DFT results

crystal; symmetry; method; refractive index n; birefringence Δn; observed
NaMgF₃ (sodium magnesium fluoride); #140; r²SCAN, of the electrons alone, at long wavelengths; 1.376; 0.000; NaMgF3 (neighborite, Pnma): refractive index = 1.364 (at 589 nm, mean, nearly isotropic), size of the birefringence = 0.003 (at 589 nm)
ZrO(SO4); C2/c; r²SCAN, of the electrons alone, at long wavelengths; 1.795; 0.305; -
Ba(SCN)₂ (barium thiocyanate); #15; r²SCAN, of the electrons alone, at long wavelengths; 1.772; 0.292; -
LuAuO₂ (lutetium gold oxide); #166; r²SCAN, of the electrons alone, at long wavelengths; 2.334; 0.152; -